Computed values

a-Zr$_{0.87}$Sc$_{0.13}$O$_{0.793}$N$_{0.762}$ | r2SCAN+rVV10 (remark: a learned potential made the glass; this method failed its lab check; its conductivities tend to be low) | harmonic Allen-Feldman heat conductivity at 300 K: 0.989 W m⁻¹ K⁻¹ | coefficient of thermal diffusivity at 300 K: 0.421 mm²/s
a-Ge$_{27.27}$Sb$_{18.18}$Te$_{54.55}$ (at.%) | r2SCAN+rVV10 (remark: a learned potential made the glass; this method failed its lab check; its conductivities tend to be low) | harmonic Allen-Feldman heat conductivity at 300 K: 0.156 W m⁻¹ K⁻¹ | coefficient of thermal diffusivity at 300 K: 0.127 mm²/s